Simulation summary

Sc8C3P4 (R-3m)
functional: r2SCAN
calculated bandgap energy: 0.00 eV